Crystal	Theory	Remark	Energy change for attachment to the step from the lower terrace, relative to the terrace site [eV]
a single Fe adatom at an A step (with a square microfacet) of Os(0001)	GGA-PBEsol	-	-1.182
lone aluminum adatom at an A step on Al(111) whose edge has silver in every second site	GGA-PBEsol	the adatom is metastable, as it's lower once it enters or rearranges the surface; the added element's arrangement is assumed	-0.763
one Bi adatom at the A step of Zn(0001), the step with a square microfacet	r2SCAN+rVV10	-	-1.136
one Hf adatom at the A step of Rh(111), the step with a square microfacet	r2SCAN+rVV10	the slab's magnetism may be an artefact	-1.181
single Ru adatom at a close-packed step on vicinal Nb(110)	GGA-PBEsol	the adatom is metastable, as it's lower once it enters or rearranges the surface	-0.835
single Sb adatom at a close-packed step on vicinal W(110)	GGA-PBEsol	-	-0.390
one Sb adatom at the A step of Ag(111), the step with a square microfacet	r2SCAN+rVV10	-	-0.874
one Mg adatom at the A step of Re(0001), the step with a square microfacet	GGA-PBEsol	-	-0.628
individual Au adatom at the Zr(0001) B-step with triangular microfacets	r2SCAN+rVV10	the slab's magnetism may be an artefact	-0.384